Simulation summary

compound; theory; interface energy [J/m^2]
AlGaN2 (000-1) contacted by TiRu; DFT-r2SCAN; 1.58